Computed values

optPBE-vdW run on Nb5Te4 in I4/m, molybdenum substituting for niobium (Mo_Nb) (12-fold site), 1 in every 15 substituted (remark: doubtful: the cells may differ in a second way, such as a distortion that only some of them made, so their differences needn't come from the stated change) finished: density of states N(E) averaged over approximately EF ± 0.4 eV = 0.480 states/eV per atom
N12 run on Os3RuP2O10 in C2/m finished: density of states N(E) averaged over approximately EF ± 0.4 eV = 0.182 states/eV per atom
hybrid DFT (HSE06) run on AgSeO3, neutral oxygen vacancy (V_O) (3-fold site) in a sheet, supercell of 20 atoms finished: density of states N(E) averaged over approximately EF ± 0.4 eV = 0.251 states/eV per atom
hybrid DFT (HSE06) run on Ca3N in P63/mcm, oxygen substituting for nitrogen (O_N), 1 in every 6 substituted finished: density of states N(E) averaged over approximately EF ± 0.4 eV = 0.418 states/eV per atom
DFT-PBEsol run on Ti3NbO8 in Cm finished: density of states N(E) averaged over approximately EF ± 0.4 eV = 0.539 states/eV per atom
DFT (r2SCAN) run on Y2IrGa3 in P63/mmc, Ge substituting for Ga, 1 in 18 finished: density of states N(E) averaged over approximately EF ± 0.4 eV = 0.528 states/eV per atom
mBEEF run on tungsten digermanide in I4/mmm, rhenium substituting for tungsten (Re_W), 1 in every 9 substituted finished: density of states N(E) averaged over approximately EF ± 0.4 eV = 0.240 states/eV per atom
HSEsol run on L10 VIr in P4/mmm, Pb substituting for Ir, 1 in 16 finished: density of states N(E) averaged over approximately EF ± 0.4 eV = 0.554 states/eV per atom
DFT-PBEsol run on Au2Nb in P6/mmm, antimony substituting for niobium (Sb_Nb), x_Sb = 11.1% finished: density of states N(E) averaged over approximately EF ± 0.4 eV = 0.457 states/eV per atom
hybrid DFT (HSE06) run on Cu3Pt2 in C2/m, neutral platinum vacancy (V_Pt), supercell of 30 atoms finished: density of states N(E) averaged over approximately EF ± 0.4 eV = 0.314 states/eV per atom
hybrid DFT (HSE06) run on Sn2MoNb5 in P-4m2, neutral carbon interstitial (C_i), supercell of 32 atoms finished: density of states N(E) averaged over approximately EF ± 0.4 eV = 0.598 states/eV per atom
rVV10 run on Pt4SSe4Te3 in P1 finished: density of states N(E) averaged over approximately EF ± 0.4 eV = 0.345 states/eV per atom
DFT-PBEsol run on Ni5Pt2Co2Mn3 in Pm, neutral cobalt antisite on the manganese site (Co_Mn) (next to 4 Co, 4 Ni and 4 Pt), supercell of 24 atoms finished: density of states N(E) averaged over approximately EF ± 0.4 eV = 1.219 states/eV per atom, spin polarisation near the Fermi level = -2.47 %, total spin moment ms of the cell = 29.95 μ_B, maximum site-projected spin moment = 3.090 μ_B
r2SCAN+D4+SOC run on Bi4As3 in R-3m, neutral C interstitial, 28-atom cell finished: density of states N(E) averaged over approximately EF ± 0.4 eV = 0.442 states/eV per atom
DFT (r2SCAN) run on NbZrHf2N4 in Pmm2, neutral hafnium vacancy (V_Hf) (site 1 of 2), supercell of 32 atoms finished: density of states N(E) averaged over approximately EF ± 0.4 eV = 0.284 states/eV per atom
r2SCAN+D3(BJ)-ATM+SOC run on Zr5Te4 in I4/m, calcium substituting for zirconium (Ca_Zr) (12-fold site), 1 in every 15 substituted finished: density of states N(E) averaged over approximately EF ± 0.4 eV = 0.665 states/eV per atom